DFT results

AM05 run on AgAu3O2 (space group R-3m) finished: lowest optical-branch frequency at the BZ center (negative for an imaginary mode) = 66.07 cm-1
MACE-MPA-0 (machine-learned potential) run on ordered YSc₀.₅Ga₀.₅N₂ (space group R3m) finished: lowest optical-branch frequency at the BZ center (negative for an imaginary mode) = 69.03 cm-1
PBE run on ordered Si₀.₅Ge₀.₅ (space group Pmm2) finished: lowest optical-branch frequency at the BZ center (negative for an imaginary mode) = 93.84 cm-1
PBE run on AsOsP (space group Pmn2₁), at 6 GPa finished: lowest optical-branch frequency at the BZ center (negative for an imaginary mode) = 138.0 cm-1
PET-OMat-S (machine-learned potential) run on ordered GeS₀.₅Te₀.₅ (space group Pm) finished: lowest optical-branch frequency at the BZ center (negative for an imaginary mode) = 65.70 cm-1
PBE+D3 run on indium nitride (InN) (space group F-43m), -4.5% biaxial strain in the (001) plane finished: lowest optical-branch frequency at the BZ center (negative for an imaginary mode) = 446.2 cm-1
r2SCAN+rVV10 run on lanthanum disilicate (La₂Si₂O₇) (space group Fd-3m) finished: lowest optical-branch frequency at the BZ center (negative for an imaginary mode) = 44.33 cm-1
MACE-MPA-0 (machine-learned potential) run on L10 FeNi (space group P4/mmm), +2% uniaxial strain along [001] finished: lowest optical-branch frequency at the BZ center (negative for an imaginary mode) = 160.9 cm-1
PET-MAD-S 1.6 (machine-learned potential) run on ruthenium (Ru), +2.25% biaxial strain in the (0001) plane, other dimensions held finished: lowest optical-branch frequency at the BZ center (negative for an imaginary mode) = 182.9 cm-1
rSCAN run on HfSSe, sheet finished: lowest optical-branch frequency at the BZ center (negative for an imaginary mode) = 112.9 cm-1
PBEsol run on AlCs₂H₆Li (space group Fm-3m) finished: lowest optical-branch frequency at the BZ center (negative for an imaginary mode) = 88.47 cm-1
MACE-MPA-0 (machine-learned potential) run on PdPt3 (space group R-3m) finished: lowest optical-branch frequency at the BZ center (negative for an imaginary mode) = 50.41 cm-1
PET-OMat-S (machine-learned potential) run on MnFeCo6 (space group P4/mmm) finished: lowest optical-branch frequency at the BZ center (negative for an imaginary mode) = 149.6 cm-1
MACE-MPA-0 (machine-learned potential) run on AgNi (space group P-6m2) finished: lowest optical-branch frequency at the BZ center (negative for an imaginary mode) = 92.08 cm-1
PBEsol run on Se₂Sn₃Te (space group P-3m1), -1.5% biaxial strain in the (0001) plane finished: lowest optical-branch frequency at the BZ center (negative for an imaginary mode) = 27.89 cm-1
PET-OMAD-S (machine-learned potential) run on HgSSnTe (space group R3m) finished: lowest optical-branch frequency at the BZ center (negative for an imaginary mode) = 10.86 cm-1